Simulation summary

[r2SCAN meta-GGA] rhombohedral copper manganese titanium sulfide (Cu₂Mn₃TiS₈) (R3̄m, rhombohedral): electrons per atom (filled shells, S 3p) = 4.8, band centre from the Fermi level (filled shells, S 3p) = -3.83 eV
[r2SCAN+U] monoclinic Mn₃Cu₃Te₂O₁₆ (Cm, monoclinic): formation energy = -1.16 eV per atom